DFT results

crystal & space group & system & method & remark & ΔE$_{sub}$ [eV] \\
\hline
tetragonal Zn$_{4}$Cu$_{2}$La & I4/mmm & Y substituting for La, 1 in 4 & r2SCAN & - & -0.25 \\
triclinic In$_{3}$ZnAsTe$_{4}$ & P1 & Al substituting for Zn, 1 in 4 & SG4 & doubtful: it includes the strain energy of another functional's geometry & 0.54 \\
BaSrAg2P2 & P-3m1 & Ge substituting for P, 1 in 8 & r2SCAN & - & 1.36 \\
rhombohedral BiRh$_{3}$Mg$_{3}$ & R$\bar{3}$m & As substituting for Bi, 1 in 4 & TM & doubtful: it includes the strain energy of another functional's geometry & -0.72 \\
trigonal PtHf$_{6}$Se$_{2}$ & P31m & S substituting for Se, 1 in 12 & r2SCAN & - & -0.27 \\
triclinic Ti$_{2}$FeO$_{5}$ & P$\bar{1}$ & N substituting for O (next to 2 Fe and 2 Ti), 1 in 20 & r2SCAN+rVV10 & - & 3.22 \\
trigonal Hf$_{5}$S$_{3}$Se$_{5}$Te$_{2}$ & P3m1 & P substituting for Se (site 2 of 5), 1 in 15 & PET-OMat-S (machine-learned potential) & doubtful: it includes the strain energy of another functional's geometry & 1.27 \\
tetragonal Cu$_{4}$Sr$_{2}$GeP$_{3}$ & P$\bar{4}$m2 & Sb substituting for P (4-fold site), 1 in 12 & PBEsol & - & 0.44 \\
phenacite-type Ge$_{3}$N$_{4}$ & - & Sc substituting for Ge, 1 in 12 & MACE-MPA-0+D3(BJ) (machine-learned potential) & - & -1.79 \\
orthorhombic AgAuSr & Pnma & La substituting for Sr, 1 in 8 & HSE06 & doubtful: it includes the strain energy of another functional's geometry & -0.15 \\
LaCu2Ga3 & P6/mmm & Pb substituting for Ga, 1 in 18 & HSE06 & - & 1.11 \\
monoclinic Ga$_{2}$Ag$_{2}$Se$_{3}$Te & C2 & P substituting for Se (site 1 of 2), 1 in 12 & PBEsol & - & 1.15 \\
trigonal Al$_{2}$GaN$_{2}$P & P3m1 & Pb substituting for Al (site 3 of 4), 1 in 16 & r2SCAN+SOC & - & 3.84 \\
cubic Pd$_{2}$Si & Fm$\bar{3}$m & Bi substituting for Si, 1 in 8 & MS-B86bl & - & 2.48 \\
cubic YB$_{6}$ & Pm$\bar{3}$m & Pt substituting for Y, 1 in 4 & MACE-MPA-0 (machine-learned potential) & - & 4.95 \\
tetragonal Al$_{3}$LaSi & I4mm & Ge substituting for Al (5-fold site), 1 in 15 & vdW-DF-cx & doubtful: it includes the strain energy of another functional's geometry & -0.19 \\
orthorhombic In$_{6}$P$_{5}$As & Pmm2 & Ru substituting for In (site 4 of 4), 1 in 12 & MS-PBEl & doubtful: it includes the strain energy of another functional's geometry & 1.80 \\
Ca2Pt4ZnSi3 & P-4m2 & Ag substituting for Pt (site 2 of 3), 1 in 16 & HSE06 & doubtful: it includes the strain energy of another functional's geometry & 1.83 \\
cubic TlScFr$_{2}$Br$_{6}$ & Fm$\bar{3}$m & Cl substituting for Br, 1 in 24 & r2SCAN+rVV10+SOC & - & -0.36 \\
monoclinic ZnCdSiO$_{4}$ & Cm & Au substituting for Zn (3-fold site), 1 in 4 & PBEsol+D3(BJ) & doubtful: it includes the strain energy of another functional's geometry & 4.60 \\
orthorhombic CuK$_{2}$P & Cmcm & Ni substituting for Cu, 1 in 8 & PET-OMat-S (machine-learned potential) & - & 0.43 \\
hexagonal Ga$_{2}$ZnAu$_{2}$ & P6$_{3}$/mmc & Cu substituting for Au, 1 in 12 & r2SCAN+SOC & - & 0.65 \\
cubic Ga$_{2}$CaO$_{4}$ & Fd$\bar{3}$m & Cd substituting for Ca, 1 in 4 & r2SCAN+D3(BJ)-ATM & - & 3.55 \\
cubic AgPd$_{4}$Sr & F$\bar{4}$3m & Zr substituting for Sr, 1 in 4 & MS1 & doubtful: it includes the strain energy of another functional's geometry & -0.91 \\